DFT results

Task: estimate the r²SCAN+rVV10 result for Zn replacing Al (ZnAl) in silver aluminate (AgAlO2) [Pna21] (substitution level 1/8).
Answer: net spin magnetization integrated over the cell 1 Bohr magnetons and maximum site-projected spin moment 0.115 Bohr magnetons

Task: estimate the HLE16 result for Sb substituting for S (site 2 of 5) in Hf2Sn2S5Se3 [Pm] (1 in 10) (remark: doubtful: the moment doesn't fit the electron count, so bands are partly filled on this k-mesh).
Answer: net spin magnetization integrated over the cell 0.553 Bohr magnetons and maximum site-projected spin moment 0.182 Bohr magnetons

Task: estimate the HSE06 result for Co replacing Al (CoAl) in B2 PdAl (substitution level 1/16) (remark: doubtful).
Answer: net spin magnetization integrated over the cell 2.046 Bohr magnetons

Q: What does PBEsol give for a neutral Se monovacancy (VSe) in uranium oxyselenide (UOSe) [P4/nmm] (periodic cell with 24 atoms)?
A: The net spin magnetization integrated over the cell is 17.9 Bohr magnetons and the maximum site-projected spin moment is 1.782 Bohr magnetons.